r²SCAN gives KGaPo$_2$ (space group No. 140) an electron effective mass m* of 0.25 m_e.
HSE06 gives Br substituting for S (Br$_\text{S}$) (6-fold site) in PbSnS$_2$ (space group No. 160) (1/14 substitution) a computed largest eigenvalue gap in the neighborhood of the Fermi level of 0.503 eV and a computed energy gap between occupied and unoccupied states of 0.000 eV. Measurements on undoped PbSnS2 (Pnma) find an optical gap of 1.05 eV.